* HfSn2SiO8 [C2/m]: DFT (r2SCAN) volume per atom 11.0 Å³ per atom
* Cd2ZnSeTe2 [Imm2], +3% biaxial strain in the (100) plane: DFT (r2SCAN) volume per atom 31.8 Å³ per atom
* ScInAlN3 [C2/m]: PET-OMat-S+D3(BJ) (machine-learned potential) formation enthalpy -1.04 eV/atom
* Ga2B2N3P [P3m1], at the lattice parameters of Al2B2N3P: PBE+D3(BJ) DOS within ~0.2 eV of EF 0.211 states/eV per atom
* SrNbO3 [Imma]: AM05 DOS within ~0.2 eV of EF 0.243 states/eV per atom
* ZrTiGe2Si2 [P2], -0.5% biaxial strain in the (001) plane: DFT (r2SCAN) DOS within ~0.4 eV of EF 0.341 states/eV per atom, strain energy 0.818 meV per atom, average in-plane stress (tensile positive) -1.395 GPa
* Zn2SnGeO6 [C2/m], uniaxial strain ∥ [001]: +2%, transverse dimensions constant: DFT (PBE) me* 0.21 mₑ
* Ba3CdF8 [Pm], ε_[100] = +1.2%, uniaxial: HSE06@PBE calculated minimum direct band gap 7.017 eV
* HfSi5N8 [R-3m]: GFN1-xTB (tight binding) (remark: doubtful) me* 2.84 mₑ
* InGaAl3P5 [Imm2], -1.2% (010) biaxial strain: PBE+D4 volume per atom 20.9 Å³ per atom
* CoAgAl [I4mm], -0.8% uniaxial strain along [001]: RPBE average electron speed at the Fermi level 4.340 10⁵ m/s
* BP [F-43m], at the lattice parameters of BAs: DFT (r2SCAN) low-frequency dielectric constant 9.0 [experiment: unstrained BP (zincblende, F-43m): static permittivity = 11 (300 K)]
* rock-salt InN: DFT (PBE) longitudinal sound speed in the polycrystalline material 5.868 km s⁻¹, S-wave velocity of the polycrystalline material 3.390 km s⁻¹, θD^el 473.3 K [experiment: InN (wurtzite, P63mc): Debye temperature = 660 K (calorimetric, calorimetry)]
* Tl2Y2S3O [Pm], -2% (001) biaxial strain: DFT (PBEsol) me* 0.63 mₑ
* Pd3Cu3Sn2 [R-3m], pressure: 8 GPa: DFT (PBE) DOS within ~0.2 eV of EF 0.298 states/eV per atom
* MgZnO2 [P3m1], +1.6% biaxial strain in the (0001) plane: PET-MAD-S 1.6 (machine-learned potential) volume per atom 11.9 Å³ per atom